Simulation summary

| compound | space group | functional | theoretical E_g [eV] |
|---|---|---|---|
| Co8Mn3AlGa4 | Pm-3m | HSE | 0.00 |